Computed values

## RbFe$_{2}$Bi$_{2}$(101) [I4/mmm], 10.5 Å thin film
DFT-PBE results
remark: doubtful: it includes the strain energy of another functional's geometry
surface energy γ: 0.54 J m⁻²

## antifluorite Be$_{2}$B(111) [Fm-3m], 10.6 Å thin film
DFT-PBE results
surface energy γ: 1.82 J m⁻²

## SrCaOsH$_{6}$(110) [F-43m], 10.4 Å thin film
SCAN results
remark: doubtful: it includes the strain energy of another functional's geometry
surface energy γ: 0.82 J m⁻²

## Si$_{3}$CGe$_{2}$(11-20) [P3m1], 3.6 Å thin film
PET-MAD-S 1.6 (machine-learned potential) results
surface energy γ: 0.64 J m⁻²

## YPtBi(110) [F-43m], 7.2 Å thin film
DFT-PBE results
surface energy γ: 1.01 J m⁻²

## GaAs(110), 4.0 Å thin film
DFT-r2SCAN results
remark: doubtful: it includes the strain energy of another functional's geometry
surface energy γ: 0.57 J m⁻²
measured: surface energy 0.73 J/m² (single crystal, (110) face, indentation bend fracture)

## FeNiB$_{2}$(010) [Pmc2$_{1}$], 7.8 Å thin film
DFT-PBEsol results
remark: doubtful
surface energy γ: 3.15 J m⁻²

## β-Si$_{3}$N$_{4}$(0001) [P6$_{3}$/m], 7.3 Å thin film
PET-MAD-S 1.6+D3(BJ) (machine-learned potential) results
surface energy γ: 3.24 J m⁻²
measured: Si3N4 (phase not stated): mean surface energy 1.8 J/m² (clean powder)

## HInO$_{2}$(100) [Pmn2$_{1}$], 9.8 Å thin film
SevenNet-0+D3(BJ) (machine-learned potential) results
surface energy γ: 1.31 J m⁻²

## FeCoPd(100) [I4mm], 5.6 Å thin film
EAM (force field) results
surface energy γ: 1.79 J m⁻²

## HfO$_{2}$(100) [P4$_{2}$/nmc], 3.6 Å thin film
DFT (LDA) results
remark: doubtful: it includes the strain energy of another functional's geometry
surface energy γ: 1.23 J m⁻²

## BiSb(11-20) [R3m], 11.2 Å thin film
DFT-PBE results
surface energy γ: 0.38 J m⁻²

## CoNiSi2 [Pmc21], (010) surface, 5.8 Å film
DFT-PBE results
surface energy γ: 2.92 J m⁻²

## TlAlPAs [Pm], (010) surface, 18.7 Å film
DFT-PBE results
surface energy γ: 0.40 J m⁻²

## In5P2Sb3 [Imm2], (100) surface, 6.6 Å film
DFT-r2SCAN results
surface energy γ: 0.54 J m⁻²

## SiCO$_{4}$(110) [C222$_{1}$], 4.4 Å thin film
PBE+D3(BJ) results
remark: doubtful: it includes the strain energy of another functional's geometry
surface energy γ: 0.64 J m⁻²

## rock-salt CsCl(110) [Fm-3m], 4.9 Å thin film
PBEsol+D3(BJ) results
remark: doubtful: it includes the strain energy of another functional's geometry
surface energy γ: 0.32 J m⁻²

## α-HGaO$_{2}$(010) [Pnma], 4.5 Å thin film
revTPSS results
remark: doubtful: it includes the strain energy of another functional's geometry
surface energy γ: 1.19 J m⁻²

## Li$_{2}$TaNbO$_{6}$(010) [Amm2], 9.8 Å thin film
MACE-MPA-0 (machine-learned potential) results
surface energy γ: 0.31 J m⁻²

## PtNiGe$_{2}$(010) [Pmc2$_{1}$], 17.9 Å thin film
DFT-PBEsol results
surface energy γ: 1.91 J m⁻²

## RuCuAl$_{2}$(110) [Cmme], 8.7 Å thin film
DFT-PBEsol results
remark: doubtful: it includes the strain energy of another functional's geometry
surface energy γ: 1.88 J m⁻²

## Ga$_{5}$As$_{4}$Sb(100) [Imm2], 4.1 Å thin film
PET-OMat-S (machine-learned potential) results
surface energy γ: 0.41 J m⁻²

## SrCdSbF(100) [P4/nmm], 6.6 Å thin film
PBE+D3(BJ) results
remark: doubtful: it includes the strain energy of another functional's geometry
surface energy γ: 0.79 J m⁻²

## WSiC$_{2}$(11-20) [R3m], 9.3 Å thin film
PET-OMAD-S (machine-learned potential) results
surface energy γ: 2.22 J m⁻²